First-principles data

| crystal | symmetry | system | theory | result |
|---|---|---|---|---|
| Ca2HgP2 | I4/mmm | - | PBEsol+D3 | c11 81.88 GPa; c12 35.31 GPa; c13 5.67 GPa; c33 113.7 GPa; c44 -3.26 GPa |
| NbReSe2Te2 | P3m1 | - | r²SCAN+rVV10 | ρ 8.006 g/cm3; average nearest-neighbour interatomic distance 2.624 Å; a-axis lattice constant 3.541 Å; lattice parameter c 13.22 Å; ⟨d_NN⟩ (Re site, 6-fold coordination) 2.611 Å |
| Mg5ZnO6 | R32 | -1% biaxial strain in the (0001) plane | OFR2 | strain energy per atom 2.011 meV atom⁻¹; avg. in-plane stress (+ = tension) -2.840 GPa |
| ScSbO4 | Cmmm | -1% biaxial strain in the (010) plane | WC | average volume per atom 11.6 Å³ per atom |